Task: estimate the HSE06 result for CaNiCoC2 in I-4m2.
Answer: incompressibility 131 GPa

Q: What does PBEsol give for ScCo2 in Fd-3m?
A: The incompressibility is 92 GPa.

Q: What does rVV10 give for C3H3P7S3 in P-1?
A: The incompressibility is 14 GPa.

Task: estimate the PBEsol result for Ni2MnAlC in P4/mmm, #123.
Answer: incompressibility 235 GPa

Task: estimate the PBEsol result for PtRh2V3 in P4/mmm, #123.
Answer: incompressibility 262 GPa

Q: What does rVV10 give for C6H2B2F2Se4 in P-1, #2?
A: The incompressibility is 13 GPa.

Q: What does PET-OMat-S (machine-learned potential) give for InAl4NP4 in R3m?
A: The incompressibility is 82 GPa.

Q: What does r2SCAN give for cubic caesium cadmium chloride?
A: The incompressibility is 36 GPa.

Task: estimate the PET-OMat-S (machine-learned potential) result for Al4CuCo5 in P4/mmm, #123.
Answer: incompressibility 174 GPa

Task: estimate the MACE-MPA-0 (machine-learned potential) result for LuCu2As2 in P-3m1.
Answer: incompressibility 99 GPa

Q: What does EAM (force field) give for Ni2PdCo3 in Amm2, #38?
A: The incompressibility is 167 GPa.

Task: estimate the PET-MAD-S 1.6 (machine-learned potential) result for Ir3Pd5 in Cmmm.
Answer: incompressibility 229 GPa